Computed values

crystal & space group & theory & result \\
\hline
orthorhombic InAuEu & Pnma, #62 & r²SCAN & bare conduction-electron plasma energy E$_{p}$ 2.34 eV; lowest unscreened intraband plasma energy over electric-field directions 2.18 eV; lowest bulk plasmon energy 12.06 eV; negative of the ratio of the real to the imaginary part of the permittivity at 633 nm 0.27; solar absorptivity of the opaque material 40 %; T$_{vis}$ of a 10 nm film 29 % \\
tetragonal Au$_{2}$Sr$_{4}$N & I4/mmm, #139 & r²SCAN & bare conduction-electron plasma energy E$_{p}$ 2.70 eV; lowest unscreened intraband plasma energy over electric-field directions 2.37 eV; lowest bulk plasmon energy 3.32 eV; optical transparency window width ΔE above the plasmon 0.00 eV; negative of the ratio of the real to the imaginary part of the permittivity at 633 nm 0.02; solar absorptivity of the opaque material 55 % \\
tetragonal Bi$_{2}$SnGa$_{2}$ & P4/mbm, #127 & r2SCAN+rVV10 & bare conduction-electron plasma energy E$_{p}$ 6.78 eV; lowest unscreened intraband plasma energy over electric-field directions 6.21 eV; lowest bulk plasmon energy 13.45 eV; negative of the ratio of the real to the imaginary part of the permittivity at 633 nm 1.1; solar absorptivity of the opaque material 19 %; T$_{vis}$ of a 10 nm film 12 % \\
ScNbRh6 & Fm-3m & r²SCAN & bare conduction-electron plasma energy E$_{p}$ 6.06 eV; lowest bulk plasmon energy 9.78 eV; negative of the ratio of the real to the imaginary part of the permittivity at 633 nm 0.19; solar absorptivity of the opaque material 33 %; T$_{vis}$ of a 10 nm film 12 %; ⟨ε$_{2}$^inter⟩ (800–2500 nm) 46 \\
Sc6HfZr5 & C2/m & r²SCAN & bare conduction-electron plasma energy E$_{p}$ 3.65 eV; lowest unscreened intraband plasma energy over electric-field directions 3.03 eV; lowest bulk plasmon energy 7.21 eV; negative of the ratio of the real to the imaginary part of the permittivity at 633 nm 0.42; solar absorptivity of the opaque material 38 %; T$_{vis}$ of a 10 nm film 31 % \\
rhombohedral Al$_{5}$Mg$_{12}$Ba$_{2}$ & R$\bar{3}$m, #166 & r²SCAN & bare conduction-electron plasma energy E$_{p}$ 3.38 eV; lowest unscreened intraband plasma energy over electric-field directions 3.27 eV; lowest bulk plasmon energy 10.97 eV; negative of the ratio of the real to the imaginary part of the permittivity at 633 nm 0.83; solar absorptivity of the opaque material 25 %; T$_{vis}$ of a 10 nm film 17 % \\
tetragonal AgRhCa$_{2}$ & P4/mmm, #123 & r²SCAN & bare conduction-electron plasma energy E$_{p}$ 4.21 eV; lowest unscreened intraband plasma energy over electric-field directions 3.97 eV; lowest bulk plasmon energy 10.45 eV; negative of the ratio of the real to the imaginary part of the permittivity at 633 nm 1.2; solar absorptivity of the opaque material 30 %; T$_{vis}$ of a 10 nm film 40 % \\
orthorhombic Ga$_{5}$AuRh$_{6}$ & Cmmm, #65 & r²SCAN & bare conduction-electron plasma energy E$_{p}$ 4.13 eV; lowest unscreened intraband plasma energy over electric-field directions 3.93 eV; lowest bulk plasmon energy 18.56 eV; solar absorptivity of the opaque material 46 %; T$_{vis}$ of a 10 nm film 24 %; energy width ΔE of the hyperbolic window 0.00 eV \\
cubic Co$_{2}$HfSc & Fm$\bar{3}$m, #225 & r²SCAN & bare conduction-electron plasma energy E$_{p}$ 5.01 eV; lowest bulk plasmon energy 13.94 eV; solar absorptivity of the opaque material 51 %; T$_{vis}$ of a 10 nm film 27 %; ⟨ε$_{2}$^inter⟩ (800–2500 nm) 6.5 \\
tetragonal Al$_{2}$Rh$_{2}$Y & P4/nmm, #129 & r²SCAN & bare conduction-electron plasma energy E$_{p}$ 4.24 eV; lowest unscreened intraband plasma energy over electric-field directions 3.61 eV; lowest bulk plasmon energy 15.98 eV; negative of the ratio of the real to the imaginary part of the permittivity at 633 nm 0.18; solar absorptivity of the opaque material 38 %; T$_{vis}$ of a 10 nm film 26 % \\
tetragonal ZnRuMo & I4mm, #107 & r²SCAN & bare conduction-electron plasma energy E$_{p}$ 4.22 eV; lowest unscreened intraband plasma energy over electric-field directions 3.37 eV; lowest bulk plasmon energy 14.51 eV; solar absorptivity of the opaque material 42 %; T$_{vis}$ of a 10 nm film 18 %; energy width ΔE of the hyperbolic window 0.00 eV \\
tetragonal Ga$_{4}$Zn$_{3}$PtBa$_{2}$ & P$\bar{4}$m2, #115 & r²SCAN & bare conduction-electron plasma energy E$_{p}$ 4.66 eV; lowest unscreened intraband plasma energy over electric-field directions 3.15 eV; lowest bulk plasmon energy 11.13 eV; negative of the ratio of the real to the imaginary part of the permittivity at 633 nm 0.47; solar absorptivity of the opaque material 37 %; T$_{vis}$ of a 10 nm film 28 % \\
monoclinic Zr$_{2}$Te & C2/m, #12 & r²SCAN & bare conduction-electron plasma energy E$_{p}$ 2.18 eV; lowest unscreened intraband plasma energy over electric-field directions 2.09 eV; lowest bulk plasmon energy 17.60 eV; solar absorptivity of the opaque material 46 %; T$_{vis}$ of a 10 nm film 19 %; energy width ΔE of the hyperbolic window 0.00 eV \\
monoclinic InZn & P2$_{1}$/m, #11 & r²SCAN & bare conduction-electron plasma energy E$_{p}$ 8.64 eV; lowest unscreened intraband plasma energy over electric-field directions 7.76 eV; lowest bulk plasmon energy 11.40 eV; negative of the ratio of the real to the imaginary part of the permittivity at 633 nm 1.0; solar absorptivity of the opaque material 18 %; T$_{vis}$ of a 10 nm film 11 % \\
rhombohedral AgPtMg$_{6}$ & R$\bar{3}$m, #166 & r²SCAN & bare conduction-electron plasma energy E$_{p}$ 6.99 eV; lowest unscreened intraband plasma energy over electric-field directions 6.83 eV; lowest bulk plasmon energy 12.04 eV; negative of the ratio of the real to the imaginary part of the permittivity at 633 nm 0.35; solar absorptivity of the opaque material 27 %; T$_{vis}$ of a 10 nm film 18 % \\
orthorhombic Mg$_{4}$Ca & Immm, #71 & r²SCAN & bare conduction-electron plasma energy E$_{p}$ 5.77 eV; lowest unscreened intraband plasma energy over electric-field directions 4.69 eV; lowest bulk plasmon energy 10.41 eV; negative of the ratio of the real to the imaginary part of the permittivity at 633 nm 1.4; solar absorptivity of the opaque material 19 %; T$_{vis}$ of a 10 nm film 30 % \\
cubic CrMn$_{2}$Si & Fm$\bar{3}$m, #225 & r²SCAN & bare conduction-electron plasma energy E$_{p}$ 3.90 eV; lowest bulk plasmon energy 17.36 eV; solar absorptivity of the opaque material 49 %; T$_{vis}$ of a 10 nm film 28 %; ⟨ε$_{2}$^inter⟩ (800–2500 nm) 17 \\
Pd8ZnIn2 & C2/m & r²SCAN & bare conduction-electron plasma energy E$_{p}$ 4.81 eV; lowest unscreened intraband plasma energy over electric-field directions 4.25 eV; negative of the ratio of the real to the imaginary part of the permittivity at 633 nm 0.41; solar absorptivity of the opaque material 35 %; T$_{vis}$ of a 10 nm film 27 %; energy width ΔE of the hyperbolic window 0.00 eV \\
TmRuSi & Pnma & r²SCAN & bare conduction-electron plasma energy E$_{p}$ 3.10 eV; lowest unscreened intraband plasma energy over electric-field directions 2.12 eV; lowest bulk plasmon energy 18.06 eV; solar absorptivity of the opaque material 49 %; T$_{vis}$ of a 10 nm film 27 %; energy width ΔE of the hyperbolic window 0.00 eV \\
tetragonal In$_{3}$AgLa$_{4}$ & P4/mmm, #123 & r²SCAN & bare conduction-electron plasma energy E$_{p}$ 3.25 eV; lowest bulk plasmon energy 11.41 eV; negative of the ratio of the real to the imaginary part of the permittivity at 633 nm 0.16; solar absorptivity of the opaque material 40 %; T$_{vis}$ of a 10 nm film 24 %; energy width ΔE of the hyperbolic window 0.00 eV \\
tetragonal Al$_{2}$IrCo & P4/mmm, #123 & r²SCAN & bare conduction-electron plasma energy E$_{p}$ 4.49 eV; lowest unscreened intraband plasma energy over electric-field directions 4.07 eV; lowest bulk plasmon energy 21.37 eV; solar absorptivity of the opaque material 47 %; T$_{vis}$ of a 10 nm film 28 %; energy width ΔE of the hyperbolic window 0.00 eV \\
orthorhombic Au$_{2}$Pd$_{5}$Zr & Pbam, #55 & r²SCAN & bare conduction-electron plasma energy E$_{p}$ 3.79 eV; lowest unscreened intraband plasma energy over electric-field directions 3.08 eV; negative of the ratio of the real to the imaginary part of the permittivity at 633 nm 0.10; solar absorptivity of the opaque material 39 %; T$_{vis}$ of a 10 nm film 20 %; energy width ΔE of the hyperbolic window 0.00 eV \\
orthorhombic In$_{2}$AuPt$_{2}$MgLa$_{3}$ & Amm2, #38 & r²SCAN & bare conduction-electron plasma energy E$_{p}$ 3.14 eV; lowest unscreened intraband plasma energy over electric-field directions 2.41 eV; lowest bulk plasmon energy 11.92 eV; negative of the ratio of the real to the imaginary part of the permittivity at 633 nm 0.17; solar absorptivity of the opaque material 42 %; T$_{vis}$ of a 10 nm film 26 % \\
orthorhombic Mg$_{5}$SrBa$_{6}$ & Immm, #71 & r²SCAN & bare conduction-electron plasma energy E$_{p}$ 2.01 eV; lowest unscreened intraband plasma energy over electric-field directions 1.69 eV; lowest bulk plasmon energy 8.02 eV; negative of the ratio of the real to the imaginary part of the permittivity at 633 nm 0.44; solar absorptivity of the opaque material 41 %; T$_{vis}$ of a 10 nm film 45 % \\
monoclinic In$_{3}$Mg$_{9}$Ba & C2/m, #12 & r²SCAN & bare conduction-electron plasma energy E$_{p}$ 4.58 eV; lowest unscreened intraband plasma energy over electric-field directions 3.68 eV; lowest bulk plasmon energy 10.68 eV; negative of the ratio of the real to the imaginary part of the permittivity at 633 nm 1.0; solar absorptivity of the opaque material 23 %; T$_{vis}$ of a 10 nm film 19 % \\
tetragonal ZrCaAs & P4/nmm, #129 & r²SCAN & bare conduction-electron plasma energy E$_{p}$ 2.91 eV; lowest unscreened intraband plasma energy over electric-field directions 0.59 eV; lowest bulk plasmon energy 15.95 eV; interband absorption edge 0.57 eV; solar absorptivity of the opaque material 59 %; T$_{vis}$ of a 10 nm film 46 % \\
tetragonal Cu$_{2}$HfSc$_{3}$ & P4mm, #99 & r²SCAN & bare conduction-electron plasma energy E$_{p}$ 3.14 eV; lowest unscreened intraband plasma energy over electric-field directions 2.44 eV; lowest bulk plasmon energy 13.53 eV; negative of the ratio of the real to the imaginary part of the permittivity at 633 nm 0.18; solar absorptivity of the opaque material 42 %; T$_{vis}$ of a 10 nm film 30 % \\
tetragonal NiSc$_{2}$Ge$_{2}$ & P4/mbm, #127 & r²SCAN & bare conduction-electron plasma energy E$_{p}$ 2.36 eV; lowest unscreened intraband plasma energy over electric-field directions 2.21 eV; lowest bulk plasmon energy 16.36 eV; solar absorptivity of the opaque material 49 %; T$_{vis}$ of a 10 nm film 21 %; energy width ΔE of the hyperbolic window 0.00 eV \\
orthorhombic AlZn$_{5}$Ca$_{6}$ & Cmmm, #65 & r²SCAN & bare conduction-electron plasma energy E$_{p}$ 4.73 eV; lowest unscreened intraband plasma energy over electric-field directions 4.48 eV; lowest bulk plasmon energy 11.60 eV; negative of the ratio of the real to the imaginary part of the permittivity at 633 nm 0.11; solar absorptivity of the opaque material 31 %; T$_{vis}$ of a 10 nm film 34 % \\
monoclinic In$_{2}$Ni$_{4}$Ca$_{3}$ & C2/m, #12 & r²SCAN & bare conduction-electron plasma energy E$_{p}$ 4.11 eV; lowest unscreened intraband plasma energy over electric-field directions 2.68 eV; lowest bulk plasmon energy 11.16 eV; negative of the ratio of the real to the imaginary part of the permittivity at 633 nm 0.34; solar absorptivity of the opaque material 40 %; T$_{vis}$ of a 10 nm film 35 % \\
TiTaW4 & Cmmm & r²SCAN & bare conduction-electron plasma energy E$_{p}$ 5.91 eV; lowest unscreened intraband plasma energy over electric-field directions 4.57 eV; lowest bulk plasmon energy 15.33 eV; solar absorptivity of the opaque material 38 %; T$_{vis}$ of a 10 nm film 19 %; energy width ΔE of the hyperbolic window 0.00 eV \\
trigonal Ga$_{2}$AgCuY$_{2}$ & P3m1, #156 & r²SCAN & bare conduction-electron plasma energy E$_{p}$ 3.74 eV; lowest unscreened intraband plasma energy over electric-field directions 3.47 eV; lowest bulk plasmon energy 7.66 eV; negative of the ratio of the real to the imaginary part of the permittivity at 633 nm 0.44; solar absorptivity of the opaque material 42 %; T$_{vis}$ of a 10 nm film 35 % \\